DFT results

| formula | space group | system | functional | remark | result |
|---|---|---|---|---|---|
| HfN | Fm$\bar{3}$m | free-standing (111) slab, 1.17 nm thick,, 9 atomic planes thick, hafnium outermost on each side | RPBE on rescaled r2SCAN geometries | not checked against measurements | excess energy over the bulk crystal (0 K, surplus atoms referred to Hf metal) 0.228 eV/atom; excess energy per nominal surface area (0 K, surplus atoms referred to Hf metal) 1.83 J/m² |
| TaSi$_{2}$ | P6$_{2}$22 | isolated [10$\bar{1}$0] nanowire with a diameter of 0.97 nm, made, 42 atoms/cell, cell formula Ta$_{14}$Si$_{28}$ | PBEsol on rescaled r2SCAN geometries | not checked against measurements; partly reconstructed from the ideal cut | excess energy over the bulk crystal (0 K) 0.870 eV/atom; excess energy per nominal surface area (0 K) 2.34 J/m² |
| Ta$_{2}$N | P$\bar{3}$m1 | free-standing (0001) slab, 0.49 nm thick,, 3-atomic-layer slab, Ta-terminated on both sides, unrelaxed spacing of 1.26 Å to the subsurface N layer | PBEsol on rescaled r2SCAN geometries | not checked against measurements | excess energy over the bulk crystal (0 K) 1.085 eV/atom; excess energy per nominal surface area (0 K) 3.21 J/m² |
| OsAl | Pm$\bar{3}$m | isolated [111] nanowire with a diameter of 0.81 nm, made, 20 atoms/cell, cell formula Al$_{10}$Os$_{10}$ | DFT-r2SCAN | not checked against measurements; partly reconstructed from the ideal cut; magnetic here, unlike the bulk, perhaps spuriously | excess energy over the bulk crystal (0 K) 1.168 eV/atom; excess energy per nominal surface area (0 K) 2.82 J/m² |
| TaN | Fm$\bar{3}$m | isolated [110] nanowire with a diameter of 0.78 nm, made, 14 atoms/cell, cell formula Ta$_{7}$N$_{7}$ | RPBE on rescaled r2SCAN geometries | not checked against measurements | excess energy over the bulk crystal (0 K) 0.554 eV/atom; excess energy per nominal surface area (0 K) 1.60 J/m² |
| Pd$_{2}$Al$_{3}$ | P$\bar{3}$m1 | isolated [0001] nanowire with a diameter of 1.25 nm, made, 40 atoms/cell, cell formula Al$_{24}$Pd$_{16}$ | PBEsol on rescaled r2SCAN geometries | not checked against measurements | excess energy over the bulk crystal (0 K) 0.520 eV/atom; excess energy per nominal surface area (0 K) 1.65 J/m² |
| Re | P6$_{3}$/mmc | isolated [2$\bar{1}$$\bar{1}$0] nanowire with a diameter of 0.45 nm, made, 3 atoms/cell | RPBE on rescaled r2SCAN geometries | not checked against measurements | excess energy over the bulk crystal (0 K) 2.765 eV/atom; excess energy per nominal surface area (0 K) 3.34 J/m² |